Calculated properties

[optB88-vdW//rev-vdW-DF2] decomposition of surface-bound H2O to surface-bound OH and hydrogen adatom on Mo(110) (remark: not checked against measurements): reaction energy (each species adsorbed separately) = -1.45 eV
[PBEsol ΔSCF on r2SCAN geometries] bixbyite In2O3 in Ia-3, Mo on In's site, charge +3, on the In site with 6 O at 2.13 to 2.23 Å, atom: O with 1 Mo at 1.86 Å and 3 In at 2.36 to 2.44 Å, 1.9 Å from the defect (remark: such values missed their lab check): core-level O 1s binding-energy shift (relative to the perfect crystal) = 1.79 eV
[optB88-vdW//rev-vdW-DF2] reaction CuCl* + Zn* → ZnCl* + Cu* on Cu(111) (remark: the same calculation in rev-vdW-DF2 missed its lab check; the saddle is only one stage's, and another may be higher; a lower minimum lies just before the saddle; DFT didn't follow the whole path; the top lies below the separated reactants or products): activation barrier from the separately adsorbed reactants = -0.06 eV
[PBEsol] gadolinium and silicon co-doped monoclinic ZrO2 (P21/c) on 12.5% and 6.25% of cation sites respectively, with 3.12% of O sites vacant for charge compensation, zero stress, one Zr26Gd4Si2O62 special quasirandom structure (SQS) (remark: not checked against measurements; 4f levels left out): computed band gap (counting any defect levels) = 3.68 eV
[ωB97M-V//ωB97X-D3(BJ)] gas-phase bond fission of YH2(OH) yielding YH(OH) + H (remark: not checked against measurements): bond dissociation energy at 0 K = 3.09 eV
[DD-RSH-CAM (Thomas-Fermi range)] a-InHfZnO_x (In:Hf:Zn = 3:1:2) (remark: a learned potential made the glass; not checked against measurements; this method's gaps are too wide, to judge by measurements on In-Ga-Zn oxides; larger cells give narrower gaps): computed gap with tail states = 3.97 eV
[HSE06] an O vacancy in amorphous InGaZnO4, mean over 5 sites with 1 Ga + 2 Zn around the O site, Fermi level at the conduction band minimum, against ½O2 (remark: a learned potential made the glass; not checked against measurements): formation energy (charge +2) = 3.33 eV
[HSE06 on r2SCAN geometries] a-In–Ga–Zn–O with cation ratio In:Ga:Zn = 1:1:2, Zn atom (bonded to 4 O; 2.89 Å from the defect) at interstitial H (charge -1; as a hydroxyl; nearest metals Ga at 2.4 Å, In at 2.6 Å, Zn at 2.9 Å, Ga at 3.1 Å and Ga at 3.3 Å) (remark: such values missed their lab check; a learned potential made the glass; metals trap two of the electrons, and in HSE06 such forms are almost never as stable as charge +1; includes a lasting rearrangement of the glass): quadrupole coupling C_Q of ⁶⁷Zn = 17.0 MHz
[CCSD(T) with measured sublimation enthalpies and rev-vdW-DF2's formation energy of the solid] reaction Nb(CH3)3Cl2(g) + 3 SiH3N(CH3)2(g) → NbSi2(s) + 3 CH3NCH2(g) + SiCl2(g) + 9/2 H2(g) + 3 CH4(g): reaction enthalpy at 298 K = 0.17 eV
[r2SCAN with spin–orbit coupling + Boltzmann transport with a constant mean free path] YAg2 in I4/mmm, #139, r²SCAN geometry (remark: the same calculation in r2SCAN missed its lab check): apparent carrier density from the size of the mean Hall coefficient at 295 K = 6.84 ×10²² cm⁻³, Hall mobility at 295 K per nm of mean free path = 0.550 cm²/(V s)
[PBEsol] α-cristobalite SiO2(101) slab bearing 4.9 single silanols (≡Si-OH) per square nanometer of surface, band of the bend of HfH bonded to five C, N and O (mixed with the torsion of OH bonded to Si; one mode per cell) at the reacting site after the step O-Hf(C5H5)(NMe2)2* → O-HfH(C5H5)(NMe2)* + MeN=CH2 (earlier: HfCp(NMe2)3 binds at O-H and loses NMe2 as HNMe2), A_cell = 1.6 nm² (remark: not checked against measurements; the product may have lower forms): infrared intensity (per cell, field normal to the surface) = 5.6 km/mol
[HSE06-D3(BJ)//r2SCAN+rVV10] amorphous Al2O3 with 7.2 OH/nm², reaction [C2H3O2]* + WF6 → F* + [C2H3O2]WF5* at a full inhibitor layer of acetic acid (bound by AcOH + OH* → C2H3O2* + H2O; 5.4 per nm²), slab cell with a surface area of 1.11 nm² (remark: not checked against measurements; an unconfirmed saddle; one patch of a glass that a learned potential made; other bonds change too; the reference layer relaxed to a lower form; the slab has a lower form): transition-state energy (relative to the separated reactants) = 1.12 eV, activation barrier (from the adsorbed state) = 1.57 eV
[HSE06] Si-I, carbon-zinc pair (CSi–ZnSi), charge -1, spin 1/2, about Cs symmetry, nucleus: Si with 4 Si at 2.36 to 2.38 Å, 3.9 Å from the atom with the most spin, mean of 2 alike (remark: the isotropic part lacks core polarization): isotropic ²⁹Si hyperfine coupling a = -17.8 MHz, axial ²⁹Si hyperfine coupling b (A∥ = a + 2b) = -4.63 MHz
[r2SCAN] monoclinic (P21/c) Hf0.5Zr0.5O2 with Y on 6.25% of the cation sites and compensating vacancies on 1.56% of the O sites, clamped to the polar phase's (001) plane at +1% biaxial strain, in its own lowest orientation, one quasi-random Hf15Zr15Y2O63 cell (remark: not checked against measurements): energy relative to the polar Pca21 film = -39.7 meV per formula unit
[harmonic transition-state theory on optB88-vdW//rev-vdW-DF2] reaction Ti(CH3CH(CH3)O)4(NH)* → Ti(CH3CH(CH3)O)3(NH)* + CH3CH(CH3)O* on N/Ti-terminated TiN(100) (remark: the same calculation in rev-vdW-DF2 missed its lab check on barriers): log10 of the forward rate constant in s⁻¹ (200 °C) = 2.3, log10 of the forward rate constant in s⁻¹ (300 °C) = 4.2, log10 of the forward rate constant in s⁻¹ (400 °C) = 5.5, log10 of the backward rate constant in s⁻¹ (300 °C, per site at unit coverages) = 3.8
[B2GP-PLYP-D3(BJ)//ωB97X-D3(BJ)] gaseous NiCl2(OMe2)⁺, doublet, cation of: dichloro(dimethyl ether)nickel (remark: a ground state's spin is unsure): electronic energy of the quartet relative to the doublet = 0.17 eV
[PBE0-D3(BJ)//ωB97X-D3(BJ)] gas-phase dissociative ionization e⁻ + HfF(NMe2)3 → Hf(NMe2)3⁺ + F + 2 e⁻ (remark: not checked against measurements): thermochemical threshold energy at 0 K = 12.15 eV
[HISS] molecular O2 interstitial defect in amorphous GaZnO (Ga/Zn = 1/2), site: beside a void, form at q = 0: triplet O2, metal bonds: none on the first O, Zn at 2.48 Å on the second O (remark: a learned potential made the glass; not checked against measurements, and a related check on crystals missed; one site in one model; includes a lasting rearrangement of the glass): transition level below conduction band (0/-2) = 1.17 eV, transition level below conduction band (0/-1) = 1.17 eV, transition level below conduction band (-1/-2) = 1.17 eV
[rev-vdW-DF2] reaction Rh(C2H4)(Cp)* → Rh(C2H4)* + (Cp)* on Si-terminated MnP-type RhSi(011) (axes b < a < c) (remark: this method missed its lab check; the barrier may be far too high, as the path may not begin at the reactant's lowest pose; DFT didn't follow the whole path): activation barrier from the adsorbed reactant = 0.55 eV
[r2SCAN with HSE06 band edges] wurtzite GaN in P63mc, #186, lithium substitutional on gallium (LiGa), μi = μi(pure element) for every species (remark: not checked against measurements): formation energy with Fermi level in mid gap = 2.90 eV, most stable charge with Fermi level in mid gap = -2 e
[HSE06 + Boltzmann transport with a constant relaxation time] SrPdGa3 in Cmcm, #63, structure optimized with r2SCAN, axes chosen so that b > a > c (remark: the same calculation in r2SCAN missed its lab check on Hall coefficients for a constant mean free path; a component's sign depends on the scattering that is assumed): ordinary weak-field Hall coefficient at 295 K (negative if electron-like) (field along a) = 2.06 ×10⁻¹⁰ m³/C, ordinary weak-field Hall coefficient at 295 K (negative if electron-like) (field along b) = -0.128 ×10⁻¹⁰ m³/C, ordinary weak-field Hall coefficient at 295 K (negative if electron-like) (field along c) = -2.01 ×10⁻¹⁰ m³/C, ordinary weak-field Hall coefficient at 295 K (negative if electron-like) (averaged over directions) = -0.026 ×10⁻¹⁰ m³/C
[HSE06 on r2SCAN geometries] Fd-3m germanium host with boron impurities at 3.12% occupancy of the Ge site (1.4×10²¹ cm⁻³), neutral dopants in a periodic supercell, undoped r2SCAN lattice parameters, without SOC, CBM taken at L (remark: not checked against measurements): Fermi level below the valence band edge (undoped host with as many holes in rigid bands) = 0.489 eV, density of states at the Fermi level (undoped host with as many holes in rigid bands) = 4.7e+21 per eV per cm³
[r2SCAN-D4/SMD//B3LYP-D4] Si-O bond-breaking step in wet etching of low-k SiCOH (modeled by the Si(OSiH3)(CH3)2-OSiH3 cluster) by aqueous HF2⁻, plus 3 explicit H2O, etchant conc. 1 M, proceeding associatively (remark: this method missed its lab check): Gibbs energy barrier at 25 °C (largest rise from the reactants or any minimum reached first) = 75.5 kJ/mol, log10 of the Eyring rate per bond in s⁻¹ (25 °C, 1 mol/L of etchant) = -0.4
[r2SCAN+rVV10] non-crystalline SiBCN with 8 atom % H (represented by Si28B24N54C8H10), reaction B-C + NH3 → B-NH2 + H-C of one molecule with one B-C bond, one typical scissile bond (1.62 Å), attack at B bearing 2 N and 1 C, leaving-group C attached to 3 B and 1 Si at 104°, 113° and 133° to the scissile bond (remark: this method missed its lab check on reaction energies; the glass is a bond-switching model; this glass's gap and easiest reactions may be those of defects): free energy of reaction (each gas at 1 bar, 25 °C) = -0.05 eV, free energy of reaction (each gas at 1 bar, 400 °C) = 0.58 eV, free energy of reaction (each gas at 1 bar, 900 °C) = 1.37 eV